Task: estimate the harmonic transition-state theory on optB88-vdW//rev-vdW-DF2 result for the bond-breaking step that turns adsorbed Ti(NH)Cl3 into adsorbed TiNCl3 plus hydrogen adatom on N/Ti-terminated TiN(100) (remark: the same calculation in rev-vdW-DF2 missed its lab check on barriers).
Answer: log10 of the forward rate constant in s⁻¹ (200 °C) -3.5, log10 of the forward rate constant in s⁻¹ (300 °C) -0.7, log10 of the forward rate constant in s⁻¹ (400 °C) 1.3 and log10 of the backward rate constant in s⁻¹ (300 °C, per site at unit coverages) 6.7

Task: estimate the DD-r²SCAN result for a nearest-neighbor Vac_{La}–Vac_{O} pair in hexagonal La2O3 [P-3m1, trigonal] (charge-state-specific ground-state geometry) (remark: not checked against measurements).
Answer: relaxation volume (charge -1, Fermi level at the valence band top) 7.3 Å³, relaxation volume (charge -1, Fermi level at the conduction band bottom) 6.8 Å³, slope of the formation energy with tensile biaxial strain in the (001) plane (charge -1, Fermi level at the valence band top) -52 meV/%, slope of the formation energy with tensile strain under uniaxial stress along [100] (charge -1, Fermi level at the valence band top, minimum over orientations) -13 meV/% and slope of the formation energy with tensile strain under uniaxial stress along [100] (charge -1, Fermi level at the valence band top, maximum over orientations) -5 meV/%